Calculated properties

clean Ru(0001) compared with amorphous SiO2 with an OH density of 4.1 nm⁻², initial uptake of tricarbonyl(1,3-cyclohexadiene)ruthenium after the inhibitor butanal (100 Pa; a full layer wherever it stays), 10 Pa precursor partial pressure by transition-state theory on r2SCAN+rVV10 (no better than guessing on published processes) (remark: this method missed its lab check on sticking probabilities; first steps on ideal surfaces, not a film's selectivity; one patch of a glass that a learned potential made; the limits are for a further step that takes 1 s or no time; the slab has a lower form; this approach missed its lab check on selectivity; uptake on Ru(0001) may be too high; uptake on SiO2 may be too low) -> lower limit of log10 of the uptake-rate ratio Ru(0001)/SiO2 at 150 °C -9.2, lower limit of log10 of the uptake-rate ratio Ru(0001)/SiO2 at 250 °C -7.9, lower limit of log10 of the uptake-rate ratio Ru(0001)/SiO2 at 350 °C -7.0, upper estimate of log10 of the uptake rate on Ru(0001) relative to SiO2 at 150 °C -1.4, upper estimate of log10 of the uptake rate on Ru(0001) relative to SiO2 at 250 °C 0.8, upper estimate of log10 of the uptake rate on Ru(0001) relative to SiO2 at 350 °C 0.1